Simulation summary

## niobium diphosphide (C2/m), biaxially strained by +1% in the (001) plane
DFT-LDA results
computed band-gap energy: 0.00 eV

## YIrFeB2 (I-4m2)
HISS results
computed band-gap energy: 0.00 eV

## Nb₄CoPt₃Si₄ (Pm)
MS-PBEl results
computed band-gap energy: 0.00 eV

## Ba₄CuAgIn₂O₈ (I4/mmm)
HSE06 hybrid DFT results
computed band-gap energy: 0.00 eV

## LaPtIn4Ga2 (P4/mmm), -3% biaxial strain in the (001) plane
DFT (PBEsol) results
computed band-gap energy: 0.00 eV

## C34H26 (P-1), at 1.5 GPa
HSE06+D3(BJ) results
computed band-gap energy: 2.17 eV

## ScGaAl₂N₄ (Pm), Pm site ordering, fraction of unlike pairs = 46%
DD-r2SCANH results
computed band-gap energy: 5.19 eV

## Ti₂FePdSb₂ (I4̄2d), under 2.5 GPa pressure
DD-r2SCANH results
computed band-gap energy: 1.06 eV

## CdZn₂STe₂ (C222), under biaxial strain of +2% in the (001) plane, other dimensions fixed
HSE12 results
computed band-gap energy: 0.87 eV

## Ru₃Ir₄ (I4/mmm)
OFR2 results
computed band-gap energy: 0.00 eV

## HfCoNiSi₃ (R3m), biaxially strained by +1% in the (0001) plane
vdW-DF results
computed band-gap energy: 0.00 eV

## Zn₃S₂Te (P6₃mc)
rSCAN results
computed band-gap energy: 0.74 eV

## Pb₂SnSiSb₄ (I4̄), under 1.5 GPa pressure
SCAN results
computed band-gap energy: 0.00 eV

## In₂AlP₂As (Cm)
N12-SX results
computed band-gap energy: 1.88 eV

## NiAs-type barium oxide, under biaxial strain of -3% in the (101̄0) plane, other dimensions fixed
DD-PBE0 results
computed band-gap energy: 4.17 eV
experimental value: unstrained BaO (Fm-3m): band gap 4.2 eV (single crystal)

## tellurium dioxide (C2/c), applied [100]–[010] shear of +4.5%
DD-r2SCANH results
computed band-gap energy: 4.71 eV
experimental value: unstrained TeO2 (amorphous): optical gap 3.37 eV